- amorphous InGaZnO<sub>4</sub> surface at a coverage of 6.9 OH per nm², surface Ga atom (bonded to 4 O, and to Cl of the adsorbate; 1.0 Å below the adsorbate-free surface's top heavy atom) beside the adsorbed product of the step O-H* + HfCl4 → O-HfCl3* + HCl, coverage 0.86 × 10¹⁴ cm⁻²: PBEsol ΔSCF on r²SCAN+rVV10 geometries (remark: its lab check passed, but had no case like this; one small patch, and a learned potential made the glass; the surface is metastable, as it has a lower form; its calibration, in a metal, may not carry over; the product may have lower forms) E<sub>B</sub>(Ga 2p3/2) (adsorbate-free surface E<sub>vac</sub> = 0, calibrated to one experimental line) 1122.32 eV
- C at the Σ9 (221)[1-10] symmetric tilt grain boundary in fcc Cu, interstitial impurity, 1.3 impurity atoms per nm²: r2SCAN shortest carbon-copper distance 1.98 Å, Bader charge of the C solute -1.01 e, solute-induced expansion normal to the boundary (relative to the clean boundary) 0.05 Å
- gas-phase dissociative electron attachment e⁻ + CuCp(PH3) → Cu(PH3)⁻ (as loosely held pieces) + Cp: B2GP-PLYP-D3(BJ)//ωB97X-D3(BJ) (remark: not checked against measurements) thermochemical onset at 0 K 3.09 eV
- HfO<sub>2</sub> in the monoclinic P21/c phase with cation-site fractions of 6.25% Y and 6.25% Gd and a compensating O-site vacancy fraction of 3.12%, unstressed, disorder represented by a single Hf<sub>28</sub>Y<sub>2</sub>Gd<sub>2</sub>O<sub>62</sub> quasirandom cell: r²SCAN+rVV10 O effective coordination number 3.4, average bond distance of O to its bonded neighbors 2.134 Å